DFT results

[DFT (r2SCAN)] cubic Ra2ZrTiO6 (space group Fm-3m, cubic), (210) slab: specific surface energy = 1.04 J/m2
[r²SCAN+U] orthorhombic Cu5ZnPt2O8 (space group Immm, orthorhombic): calculated bandgap = 0.57 eV
[hybrid DFT (HSE06)] tetragonal BaSnGeSbAs (space group P42, tetragonal): magnetization M = 0.00 Bohr magnetons per atom
[r²SCAN+rVV10] monoclinic Tm5S7 (space group C2/m, monoclinic), (10-2) slab: specific surface energy = 0.79 J/m2
[DFT (r2SCAN)] monoclinic MnFe6Co2 (space group C2/m, monoclinic), (311) slab: specific surface energy = 2.54 J/m2
[DFT (r2SCAN)] tetragonal ScZr2N3 (space group P4/nmm, tetragonal), spin-orbit: if heavy: r2SCAN square-wire resistivity ρ (w = 8 nm, T = 300 K, any SOC correction included) = 23.9 μΩ·cm
[DFT (r2SCAN)] tetragonal Ag4MgCdGe2Te8 (space group P-4, tetragonal): ΔHf = -0.27 eV/atom
[DFT (r2SCAN)] rhombohedral Ca3Al2C2O2 (space group R-3m, rhombohedral), temperature: 300, grain: 20: lattice contribution to the c-axis thermal conductivity at 300 K from Boltzmann transport theory at the r2SCAN level = 10.74 W m-1 K-1
[strained cells' stresses (r²SCAN+rVV10)] monoclinic Sr3SnI2 (space group C2/m, monoclinic), temperature: 900, bands: hse06, carriers: electrons, doping: 19: longitudinal modulus used as AMSET input = 38 GPa
[r²SCAN+rVV10] tetragonal Zn4Sb2Te3 (space group P-4m2, tetragonal), (100) slab: specific surface energy = 0.41 J/m2
[DFT (r2SCAN)] YBiO2Se (space group Cmcm), (130) surface: specific surface energy = 0.74 J/m2
[DFT (r2SCAN)] hexagonal La3Mg (space group P63/mmc, hexagonal): mean atomic volume = 33.9 A^3/atom
[DFT (r2SCAN)] rhombohedral Ra3La(BO3)3 (space group R-3, rhombohedral): modulus of elasticity in shear = 30 GPa, Young's modulus = 78 GPa
[Meep, on r²SCAN] Ta3Ge (space group I-4): dense L/S contrast of the mask = 96.1 %, mask ΔBF between two pitches = 5.6 nm
[DFT (r2SCAN)] Zn2SiS2 (space group Imm2), (010) surface: specific surface energy = 0.44 J/m2
[r²SCAN+rVV10] Hf3ZrBe2Ge2Te2 (space group P-6m2): modulus of elasticity in shear = 91 GPa, Young's modulus = 221 GPa
[a fit to the RPA's screening (on r²SCAN's bands)] HgWAsPSe2 (space group P3m1): range-separation parameter μ = 1.27 Å⁻¹
[r²SCAN+rVV10] tetragonal CdGa2GeSb4 (space group I-4, tetragonal): magnetization M = 0.00 Bohr magnetons per atom
[DFT (r2SCAN)] Te8S (space group C2), (101) surface: specific surface energy = 0.09 J/m2
[DFT (r2SCAN)] Na3LiBe2F8 (space group P21/c): static εr = 6.0
[DFT (r2SCAN)] tetragonal Al2WN4 (space group I-42d, tetragonal): mean linear thermal expansion coefficient at 300 K within the full quasi-harmonic approximation (r2SCAN) = 1.6 ppm/°C, percentage of the positive CTE contribution offset by negative-Grüneisen modes at 300 K (r2SCAN) = 27 %
[r²SCAN+rVV10] monoclinic K2Tl4La2SeS5 (space group Pm, monoclinic), treated as non-magnetic: mean atomic volume = 31.3 A^3/atom
[r²SCAN+rVV10, from the Fermi surface] Sc3Se4 (space group Pm-3m): average plasma frequency = 3.52 eV
[DFT (r2SCAN)] rhombohedral KGaAl6 (space group R-3m, rhombohedral): ΔHf = 0.03 eV/atom
[G0W0 from r²SCAN, before the exciton] triclinic C11H9BN2F4 (space group P1, triclinic): calculated Eg (G0W0, no excitonic correction) = 4.03 eV
[r²SCAN+rVV10] trigonal ordered Mg0.5Cd0.5S (space group P3m1, trigonal), temperature: 300: lattice contribution to the thermal conductivity at 300 K, maximized over direction (Boltzmann equation, r2SCAN functional) = 11.79 W m-1 K-1, isotopically pure average lattice thermal conductivity at 300 K (r2SCAN, BTE) = 9.85 W m-1 K-1, four-phonon contribution to the total scattering rate of heat-carrying phonons at 300 K (BTE, r2SCAN) = 19.6 %, phonon mean free path at which the normalized cumulative κL reaches 0.5 (BTE with r2SCAN, T = 300 K) = 44.7 nm, κ_lat along the a axis at 300 K from the phonon Boltzmann equation in r2SCAN = 11.79 W m-1 K-1, BTE-calculated b-direction phonon thermal conductivity κph at 300 K in r2SCAN = 11.79 W m-1 K-1
[DFT (PBEsol)] trigonal Tl2Bi (space group P-3m1, trigonal): magnetization M = 0.00 Bohr magnetons per atom
[Boltzmann equation in PET-MAD, on a structure that the potential relaxed and DFT didn't] rhombohedral Ag3Cd3Ga11Te20 (space group R3, rhombohedral), temperature: 300: off-diagonal share of the lattice thermal conductivity at 300 K in an MLIP-based BTE calculation = 32.02 %, four-phonon scattering fraction for heat-carrying phonons at 300 K (BTE, MLIP) = 22.4 %, κ-weighted median phonon MFP (MLIP, BTE, 300 K) = 51.8 nm, lattice contribution to the a-axis thermal conductivity at 300 K (MLFF + BTE) = 0.35 W m-1 K-1, bb component of the lattice thermal conductivity tensor at 300 K (BTE with MLIP force constants) = 0.35 W m-1 K-1, lattice thermal conductivity along [001] at 300 K obtained by solving the BTE with MLIP force constants = 0.40 W m-1 K-1
[DFT (r2SCAN)] hexagonal Nb2V3Ge (space group P63/mmc, hexagonal): density = 7.60 g/cm3, formation energy with respect to competing phases = 21 meV atom⁻¹, cohesive energy per atom = 5.41 eV/atom, DOS at the Fermi level = 0.95 per eV per atom
[strained cells' levels (r²SCAN, without spin-orbit coupling)] monoclinic Ag2In2Te3Se (space group C2, monoclinic), temperature: 900, bands: hse06, carriers: holes, doping: 19: valence-band deformation potential = 2.7 eV
[DFT (r2SCAN)] trigonal AgScSe2 (space group P-3m1, trigonal): mean atomic volume = 21.8 A^3/atom
[DFT (r2SCAN)] orthorhombic lanthanum pyrosilicate (space group Pnma, orthorhombic), (100) slab: ionisation energy = 6.95 eV